At the PBEsol level, CaLi₉Co₂ (space group P6/mmm) shows a magnetic moment per atom of 0.2 μB/atom.